First-principles data

formula & system & functional & remark & adsorption energy before reaction (negative if bound) [eV] & reaction energy (from the separated reactants to the product) [eV] \\
\hline
Si(110) surface with its remaining dangling bonds terminated by H & reaction Si3H8(g) → Si2H5* + SiH3* (dissociative adsorption) at two bonded surface atoms (bare Si and bare Si), surface supercell of 1.25 nm² & r2SCAN+rVV10 & not checked against measurements & -0.62 & -2.55 \\